DFT results

We ran r2SCAN on the (011) surface of Ca2RhCuIn (Imm2) (ending in Cu over Ca) and found that its WF is 3.05 eV. We ran r²SCAN with HSE06 band edges on La_Al in Y3Al5O12 garnet (site 16a at 0 0 0) (remark: further charges may be stable) and found that its unpaired electron number in the q = +1 state is 1 and its unpaired electron number in the q = 0 state is 0.00. When the (11-21) surface plane of hexagonal Ca1 Cd1 Sn1 (P-62m, No. 189) (top layer a half-occupied layer of CdSn, then 2 Sn) is calculated with r2SCAN, the WF is 4.28 eV. When Ge_Sb in tetragonal Ge1 Mg1 Sb2 (I-42d, No. 122) is calculated with r²SCAN+rVV10 with HSE06 band edges, the (-/0) acceptor level above the valence band is 0.02 eV and the (-/0) acceptor level below the conduction band is 0.98 eV.